Simulation summary

r²SCAN run on CeO2 [Fm-3m], fluorite-type structure, in tension along [100], other stresses relaxed (remark: run without spin, though a magnetic state lies lower at the highest stress; past the first instability in r2SCAN) finished: shortest O–O bond length at peak stress among bonds present in the unstrained crystal = 2.65 Å, length of the longest original O–O bond at the stress maximum = 4.01 Å, d_min(Ce–O) at peak stress (neighbor pairs of the unstrained lattice) = 2.74 Å, largest separation of initially neighbouring cerium and oxygen atoms at the highest stress reached = 2.74 Å